non-crystalline In-Ga oxide of metal composition In:Ga = 1:5, O atom (bonded to 2 In and 1 Ga; 3.17 Å from the defect) at interstitial H (charge -1; as H on metal; nearest metals Ga at 1.7 Å, In at 2.3 Å, Ga at 2.5 Å, In at 2.8 Å and In at 3.1 Å) by DFT-r2SCAN (remark: such values missed their lab check; a learned potential made the glass; usually not the lowest form at this charge) → C_Q(¹⁷O) 5.84 MHz, electric field gradient asymmetry parameter 0.55
diamond cubic Si, nearest-neighbor Mn_i–B_Si pair, charge 0, spin 2, about Cs symmetry, nucleus: Mn with 1 B at 2.25 Å and 9 Si at 2.41 to 2.81 Å, part of the defect and with the most spin by DFT-HSE06 → local spin population from Voronoi analysis 3.746 electrons, s-projected spin magnetization within the atom's PAW sphere 0.024 electrons, spin-up minus spin-down p occupation in the atom's PAW sphere 0.027 electrons, d-projected spin magnetization within the atom's PAW sphere 3.614 electrons
Al0.5Ga0.5N coherently strained to GaN(0001), interface 2, the N face, (000-1), of GaN against Al0.5Ga0.5N by HISS (remark: the alloy is an ordered stand-in; the same calculation in HSE06 missed its lab check) → valence band offset (VBM of GaN less that of Al0.5Ga0.5N) 0.39 eV
polar Pca2₁ phase of ZrO2 with 6.25 cat.% Ge, (001) film at +1% biaxial strain, one quasi-random Zr30Ge2O64 cell, lowest unconstrained path found for polarization reversal in 32 formula units by HSE06 on r2SCAN+rVV10 geometries → calculated bandgap (at the transition state) 5.65 eV